Computed values

We ran r2SCAN on Li5Cl4F [R-3m] and found that its hole effective mass m$_h$* harmonically averaged over directions is 1.462 m0.
When Pd$_3$Hg [No. 139] (constrained to the Pd$_3$In lattice) is calculated with HSE06 (remark: without LO-TO splitting), the highest Γ-point phonon frequency is 195 1/cm.
We ran PBEsol on MgTlSbCl6 [P312] and found that its bulk modulus is 19 GPa.
When MgCdGe$_2$P$_3$As [No. 1] (ε_[010] = +4.5%, uniaxial) is calculated with PBEsol (remark: doubtful), the ε$_s$ is 14.7.
When 1T-PtSe$_2$ [No. 164] (constrained to the CrSe$_2$ lattice) is calculated with r2SCAN+rVV10, the avg. NN distance r$_{NN}$ is 2.474 Å and the mean distance d$_{avg}$ of the 6 nearest atoms from the Pt site is 2.474 Å.
When rhombohedral BiAlO$_3$ [No. 161] (+1.6% equibiaxial strain in (11$\bar{2}$0)) is calculated with optB88-vdW, the strain energy is 4.628 meV per atom and the mean in-plane normal stress in the tension-positive convention is 3.906 GPa.
When AgInGeSe$_4$ [No. 82] (+1.5% uniaxial deformation along [001], cell otherwise fixed) is calculated with PBEsol (remark: without LO-TO splitting), the highest Γ-point phonon frequency is 268 1/cm.
We ran PET-OMat-S (machine-learned potential) on Cu$_2$HgGeS$_2$Te$_2$ [No. 42] (+1.6% equibiaxial strain in (010)) and found that its cell volume per atom is 25.4 Å³ per atom.